1. intermetallic Ba2RhPd [P21/m]: DFT-r2SCAN reflectance (450 nm) 47 %, reflectance (550 nm) 45 %, reflectance (633 nm) 46 %, reflectance (650 nm) 47 %
2. silver chromium sulfide AgCrS2 [P63/mmc]: DFT-r2SCAN energy of formation -0.74 eV/atom
3. Cm3NbO7 [Cmcm]: DFT-r2SCAN nearest neighbours (Nb–O) 1.98 Å, nearest neighbours (Cm–O) 2.28 Å
4. rubidium copper actinium fluoride Rb2Cu3AcF12 [R-3m]: DFT-r2SCAN mean Bader basin volume (Rb) 26.6 Å³, mean Bader basin volume (Cu) 8.0 Å³, mean Bader basin volume (Ac) 19.7 Å³, mean Bader basin volume (F) 14.5 Å³
5. strontium silver gold silicide Sr2AgAu6Si [C2/m]: DFT-r2SCAN states at the Fermi level per eV per atom of its element (Sr 4d) 0.44, states at the Fermi level per eV per atom of its element (Ag 4d) 0.046, states at the Fermi level per eV per atom of its element (Au 5d) 0.081, states at the Fermi level per eV per atom of its element (Si 3p) 0.49
6. half-Heusler NdPdBi: DFT-HSE06 (remark: 4f levels left out) calculated band gap 0.34 eV
7. yttrium indium silicide Y11In6Si4 [I4/mmm]: DFT-r2SCAN electrons per atom (filled shells, Si 3p) 3.2, band centre from the Fermi level (filled shells, Si 3p) -1.90 eV
8. Zn2(BO3)(OH) [P21]: DFT-r2SCAN elastic constant (C11) 55.0 GPa, elastic constant (C12) 31.1 GPa, elastic constant (C13) 19.2 GPa, elastic constant (C22) 137 GPa, elastic constant (C23) 10.1 GPa, elastic constant (C33) 44.2 GPa
9. Nd2MgCu2 [P4/mbm]: DFT-r2SCAN resistivity times mean free path along worst axis 16.6 ×10⁻¹⁶ Ω m²
10. Ag2HgSiSe2S2 [C2]: DFT-r2SCAN mean Bader basin volume (Ag) 22.3 Å³, mean Bader basin volume (Hg) 25.8 Å³, mean Bader basin volume (Si) 7.4 Å³, mean Bader basin volume (Se) 30.2 Å³, mean Bader basin volume (S) 26.4 Å³
11. francium potassium silver antimonide FrK2Ag3Sb2 [R-3m]: r2SCAN+rVV10 field gradient Vzz (Fr) -4.13 ×10²¹ V/m², field gradient's asymmetry (Fr) 0.00, field gradient Vzz (K) 1.36 ×10²¹ V/m², field gradient's asymmetry (K) 0.00, quadrupole coupling size (K) 1.98 MHz, highest NQR line (K) 0.990 MHz
12. ScCoNi2Ga4 [R-3m]: DFT-r2SCAN permittivity at 633 nm (ε1) -1.3, permittivity at 633 nm (ε2) 15
13. intermetallic Ba5Zn4Ga [P4/mmm]: DFT-r2SCAN calculated band gap 0.00 eV
14. WC-type ZrS: DFT-r2SCAN mean Bader basin volume (Zr) 15.5 Å³, mean Bader basin volume (S) 20.4 Å³
15. rubidium bismuth scandium selenide Rb3BiSc2Se6 [C2/m]: r2SCAN+rVV10 distance to the next valence band 0.16 eV
16. Cu2Ge3Te4 [C2/m]: r2SCAN+rVV10 mean Bader basin volume (Cu) 14.9 Å³, mean Bader basin volume (Ge) 20.8 Å³, mean Bader basin volume (Te) 31.2 Å³
17. strontium magnesium iridium silicide SrMgIr2Si [P4/nmm]: DFT-r2SCAN mean Bader basin volume (Sr) 16.8 Å³, mean Bader basin volume (Mg) 6.5 Å³, mean Bader basin volume (Ir) 29.9 Å³, mean Bader basin volume (Si) 10.8 Å³
18. strontium chromium oxide Sr3CrO5 [I4/mcm]: DFT-HSE06 calculated least direct gap 3.50 eV
19. La4SBr5 [C2/m]: r2SCAN+rVV10 states at the Fermi level per eV per atom of its element (La 5d) 0.45, states at the Fermi level per eV per atom of its element (La 4f) 0.10, states at the Fermi level per eV per atom of its element (S 3p) 0.016, states at the Fermi level per eV per atom of its element (Br 4p) 0.018
20. lead osmium oxide Pb4Os6O19 [I23]: DFT-r2SCAN energy of formation -1.22 eV/atom
21. Ca4Pt3 [R-3m]: DFT-r2SCAN mean Bader basin volume (Ca) 14.3 Å³, mean Bader basin volume (Pt) 36.4 Å³
22. WRuIr2 [Cmcm]: DFT-r2SCAN shear modulus 224 GPa, Young's modulus 558 GPa, Poisson ratio 0.25, density 19.5 g/cm³, hydrostatic bulk modulus 371 GPa, universal anisotropy index 0.07
23. intermetallic V2Co2Zn [P4/mbm]: DFT-r2SCAN unscreened plasma energy of free electrons 2.50 eV, least unscreened plasma energy over polarisations 2.20 eV, lowest plasmon 15.81 eV, sunlight absorbed by an opaque piece 39 %, daylight through a 10 nm film 13 %, width of hyperbolic range 0.00 eV
24. intermetallic Zr4NiCu [I422]: DFT-r2SCAN interband ε2 (0.5 eV) 114, interband ε2 (0.75 eV) 83, interband ε2 (1 eV) 71, interband ε2 (1.25 eV) 39, interband ε2 (1.5 eV) 31, interband ε2 (2 eV) 18